Relaxed structures from a DFT study of the gas-phase insertion ZrCl4 + SiHCl → Zr(SiHCl2)Cl3

They can include metastable forms and fragments. Learned potentials proposed many of the starting structures.

An intermediate (5 Cl, 1 H, 1 Si and 1 Zr atoms, singlet), relaxed in ωB97X-D3(BJ):
8
pbc="F F F"
Zr -0.489 -0.53 0.061
Cl -1.823 -0.037 1.899
Cl -1.897 -1.183 -1.666
Cl 0.599 -2.435 0.829
Cl -0.56 2.022 -0.576
Si 1.567 1.629 -0.061
H 1.031 0.6 1.016
Cl 1.572 -0.067 -1.502
